First-principles data

rev-vdW-DF2 run on MoS2 (space group P63/mmc), 2H polytype, in shear on (0001) along [1-100], other stresses relaxed (remark: not checked against measurements) finished: engineering shear strain at peak shear stress = 5.2 %